| compound | space group | case | functional | remark | result |
|---|---|---|---|---|---|
| Ag2 Al8 Cu3 | Cmmm | - | HSE06 | - | density of states within about 0.4 eV of the Fermi energy 0.205 states/eV per atom |
| Hf5 Si3 | P63/mcm | - | TASK | - | density of states within about 0.4 eV of the Fermi energy 0.405 states/eV per atom |
| Ru5Ir3AgCu | P3m1 | Pd substituting for Ir (site 1 of 3), 16.7% Pd | PBEsol | - | density of states within about 0.4 eV of the Fermi energy 1.052 states/eV per atom; spin polarization near the Fermi level 0.29 %; total spin magnetic moment of the cell 0.883 μ_B; maximum local spin moment 0.418 μ_B |
| Al1 Y4 Zn3 | R-3m | - | PBEsol | - | density of states within about 0.4 eV of the Fermi energy 0.808 states/eV per atom; G_Hill 38.66 GPa; isotropic Young's modulus in the Voigt–Reuss–Hill (VRH) scheme 97.28 GPa; C11 128.0 GPa; C12 42.28 GPa; C13 30.35 GPa |
| Ge3Sn5 | I-42m | - | PBEsol | - | density of states within about 0.4 eV of the Fermi energy 0.085 states/eV per atom |
| C5 Ge1 Si5 Sn1 | Pm | P_Sn defect, on 1 of 4 sublattice sites | PBEsol | - | density of states within about 0.4 eV of the Fermi energy 0.113 states/eV per atom |
| In3 N2 P1 | P3m1 | V_N⁰ defect (site 2 of 4), 36-atom host supercell | PBEsol | - | density of states within about 0.4 eV of the Fermi energy 0.147 states/eV per atom |
| Sc3Cu2Ga9 | Immm | - | r2SCAN+rVV10 | - | density of states within about 0.4 eV of the Fermi energy 0.323 states/eV per atom |
| Ag1 Au4 Ca2 Ga3 | P-4m2 | V_Ca⁰ defect, 30-atom host supercell | r2SCAN | doubtful | density of states within about 0.4 eV of the Fermi energy 0.374 states/eV per atom |
| TaWO4 | Cm | neutral W-on-Ta antisite, 36-atom cell | rev-vdW-DF2 | - | density of states within about 0.4 eV of the Fermi energy 0.263 states/eV per atom |
| Ir1 Si2 Ti2 | C2/m | Ru_Ir defect, on 1 of 6 sublattice sites | PBEsol | - | density of states within about 0.4 eV of the Fermi energy 0.633 states/eV per atom |
| Cu1 N1 Sc1 Sr1 | P4/nmm | - | BLYP | - | density of states within about 0.4 eV of the Fermi energy 0.383 states/eV per atom |
| Al8 Pd19 Pt1 | C2 | - | r2SCAN+D3(BJ) | - | density of states within about 0.4 eV of the Fermi energy 0.338 states/eV per atom |
| Hf1 Ni1 Pt2 Si4 | Pm | Ge_Si defect (next to 2 Ni), on 1 of 16 sublattice sites | r2SCAN | - | density of states within about 0.4 eV of the Fermi energy 0.339 states/eV per atom |
| Sr2RuRhGe2 | P-4m2 | neutral Ru vacancy, 24-atom cell | HSE06 | - | density of states within about 0.4 eV of the Fermi energy 0.456 states/eV per atom |
| D019 WCo3 | P63/mmc | Mg_Co defect, on 1 of 18 sublattice sites | r2SCAN | - | density of states within about 0.4 eV of the Fermi energy 0.627 states/eV per atom; spin polarization near the Fermi level 0.91 %; total spin magnetic moment of the cell 7.565 μ_B; maximum local spin moment 1.003 μ_B |